DFT results

At the DFT-HSE06 level, Fr5Br4I (100) [Immm] (10.5 Å thick film) shows an ionization potential of 5.70 eV.
According to DFT (LDA), the (100) surface of In4AlSb5 [I-4m2] (6.9 Å film) has an ionization potential of 4.82 eV.
According to DFT-r2SCAN, a freestanding sheet of MgVI4 [P2/m] (2 ML) has an ionization potential of 5.34 eV.
At the HISS+SOC level, the (10-11) surface of Li4CaSb2 [R-3m] (7.9 Å film) shows an ionization potential of 2.84 eV.
At the r²SCAN+rVV10 level, a freestanding sheet of Bi2Sb2Ga2Te9 [C2/m] (1-layer-thick film) shows an ionization potential of 5.06 eV.
According to PBEsol+D3(BJ)-ATM, calcium thiosilicate (001) [Fddd] (11.2 Å thick film) has an ionization potential of 6.06 eV.
At the DFT-HSE06 level, a freestanding sheet of WMo4S4Se6 (remark: doubtful) shows an ionization potential of 6.02 eV.
At the r²SCAN+D3(BJ) level, a freestanding sheet of InGa5Te3Se3 [Cm] (1-layer-thick film) (remark: doubtful) shows an ionization potential of 5.44 eV.
At the DFT-PBEsol level, the (110) surface of Ga2AlN3 [C2221] (8.5 Å film) shows an ionization potential of 5.78 eV.
At the DFT-r2SCAN level, Rb2CdO2 (001) [Pbcn] (6.3 Å thick film) shows an ionization potential of 2.15 eV.
At the r²SCAN+rVV10 level, the (110) surface of In2S3 [Imm2] (11.2 Å film) shows an ionization potential of 6.79 eV.
According to DFT-HSE06, CsAuSe3 (110) [C2/c] (11.0 Å thick film) has an ionization potential of 5.56 eV.
According to r²SCAN+D4, a sheet of Ga2SeS [P2/m] (1 layer) has an ionization potential of 6.19 eV.
At the DFT-r2SCAN level, the (001) surface of NaMoF6 [Fm-3m] (4.2 Å film) shows an ionization potential of 6.02 eV.
According to DFT-PBEsol, Cs2PtHgBr6 (100) [I4/mmm] (7.8 Å thick film) has an ionization potential of 5.65 eV.
According to DFT-HSE06, Mg2AgGaSe4 (100) [I-42m] (6.0 Å thick film) has an ionization potential of 6.37 eV.